Simulation summary

diamond cubic Si, yttrium in an interstitial position (Y$_\text{i}$), charge +2, spin 1/2, about C3v symmetry, nucleus: Si with 4 Si at 2.35 Å, 5.99 Å from the atom with the most spin, mean of 3 alike by DD-PBE0 on HSE06 geometries -> net spin on the atom (in its Voronoi cell) 0.007 electrons
β-Si3N4 in P63/m, Ge on Si's site next to a vacancy of N, charge 0, spin 1/2, on the N site with 3 Si at a mean 1.73 Å, about Cs symmetry, nucleus: Si with 3 N at 1.72 to 1.74 Å, with the most spin by HSE06 -> net spin on the atom (in its Voronoi cell) 0.309 electrons, net s spin on the atom (in its PAW sphere) 0.059 electrons, net p spin on the atom (in its PAW sphere) 0.101 electrons, net d spin on the atom (in its PAW sphere) 0.012 electrons
4H-SiC in P6$_{3}$mc, titanium on the silicon site (TiSi), 4H polytype, charge -1, spin 1/2, on the quasi-cubic site of Si, about C1 symmetry, nucleus: Ti with 4 C at 2.02 to 2.12 Å, part of the defect and with the most spin by PBEsol on HSE06 geometries (remark: not fully relaxed; sensitive to the k-mesh) -> net spin on the atom (in its Voronoi cell) 0.553 electrons
monoclinic HfO2 in P21/c, Fe on Hf's site, charge 0, spin 2, about C1 symmetry, nucleus: Hf with 7 O at 2.04 to 2.23 Å, 3.13 Å from the atom with the most spin by PBEsol on HSE06 geometries (remark: the ground state is unsure) -> net spin on the atom (in its Voronoi cell) 0.004 electrons
quartz (SiO$_{2}$) in P3$_{2}$21, carbon–oxygen defect pair (C$_\text{Si}$–O$_\text{i}$), charge +1, spin 1/2, about C1 symmetry, nucleus: Si with 4 O at 1.59 to 1.71 Å, 2.44 Å from the atom with the most spin by DD-PBE0 on HSE06 geometries -> net spin on the atom (in its Voronoi cell) 0.003 electrons